[r2SCAN ΔSCF on r2SCAN+rVV10 geometries] (0001)-oriented wurtzite-phase ZnO, surface-hydroxylated to 5.6 bridging OH groups/nm², surface Zn atom (bonded to 4 O, and to O of the adsorbate; 1.1 Å below the adsorbate-free surface's top heavy atom) beside the adsorbed product of the step OH* + H2O2 → OOH* + H2O, adsorbed at a surface density of 0.92 × 10¹⁴ per cm² (remark: the slab has an unscreened polarization field; the slab's own field lowers the top's lines by roughly 0.2 eV against the substrate's; its calibration, in a metal, may not carry over; the product may have lower forms): BE(Zn 2p3/2) relative to E_vac of the surface prior to adsorption (single-line experimental calibration) = 1024.35 eV